1. amorphous La50Nb19Hf17Bi14 oxide: r2SCAN+rVV10 (remark: a learned potential made the glass) ρ 6.82 g/cm³
2. amorphous Si45B33Al22 oxide: r2SCAN+rVV10 (remark: a learned potential made the glass) ρ 2.245 g/cm³, modulus of elasticity in tension 59.137 GPa, average cation coordination 3.706, average bond length d_avg 1.586 Å, formation energy per atom -2.850 eV/atom
3. amorphous Ta65Al27Zr8 oxide: r2SCAN+rVV10 (remark: a learned potential made the glass) Cahill–Pohl κ_min at room temperature 0.82 W/m-K, κ_min (Cahill-Pohl, high-T limit) 0.89 W/m-K, longitudinal sound speed c_L 4.32 km/s, transverse elastic wave velocity 2.42 km/s
4. melt-quenched amorphous ZrZnOx (Zr:Zn = 63:37): r2SCAN with HSE06's shift (remark: a learned potential made the glass) theoretical E_g (Tauc) 4.926 eV, n at 633 nm 2.137
5. melt-quenched amorphous Ge–Se (37 at.% Ge and 63 at.% Se): r2SCAN+rVV10 (remark: a learned potential made the glass) electronic dielectric constant 7.21, relative permittivity ε_r (static) 11.6
6. melt-quenched amorphous NbTiOx (Nb:Ti = 51:49): DFT-r2SCAN (remark: a learned potential made the glass) DC dielectric constant 28.628
7. melt-quenched amorphous Si-Mg-O-N (cation ratio Si:Mg = 83:17, N/(N+O) = 0.67): r2SCAN+rVV10 (remark: a learned potential made the glass) Cahill–Pohl κ_min at room temperature 1.5 W/m-K, κ_min (Cahill-Pohl, high-T limit) 2.0 W/m-K, longitudinal sound speed c_L 8.69 km/s, transverse elastic wave velocity 4.99 km/s
8. melt-quenched amorphous SiMgOx (Si:Mg = 63:37): r2SCAN+rVV10 (remark: a learned potential made the glass) specific heat capacity in the harmonic approximation at 100 K 0.274 kJ/(kg K), specific heat capacity in the harmonic approximation at 150 K 0.442 kJ/(kg K), specific heat capacity in the harmonic approximation at 200 K 0.581 kJ/(kg K), specific heat capacity in the harmonic approximation at 250 K 0.694 kJ/(kg K), specific heat capacity in the harmonic approximation at room temperature 0.785 kJ/(kg K), specific heat capacity in the harmonic approximation at 400 K 0.919 kJ/(kg K)
9. amorphous Zr37La34Al29 oxide: DFT-r2SCAN (remark: a learned potential made the glass) DC dielectric constant 20.603
10. amorphous B29N25H23Si23 at 1.845 g/cm³: r2SCAN+rVV10 (remark: a learned potential made the glass; this method failed its lab check; its conductivities tend to be low) thermal conductivity (Allen-Feldman, 300 K) 0.708 W/m-K, thermal diffusivity a (T = 300 K) 0.422 mm²/s
11. melt-quenched amorphous Si-Sr-Al-O-N (cation ratio Si:Sr:Al = 70:24:6, N/(N+O) = 0.68): r2SCAN+rVV10 (remark: a learned potential made the glass; this method failed its lab check; its conductivities tend to be low) vibrational thermal conductivity at 600 K in the Allen–Feldman model 1.04 W/m-K
12. melt-quenched amorphous Si–Sb–Te–S (23 at.% Si, 5 at.% Sb, 10 at.% Te and 62 at.% S): r2SCAN+rVV10 (remark: a learned potential made the glass; this method failed its lab check; its conductivities tend to be low) thermal conductivity (Allen-Feldman, 300 K) 0.168 W/m-K, thermal diffusivity a (T = 300 K) 0.137 mm²/s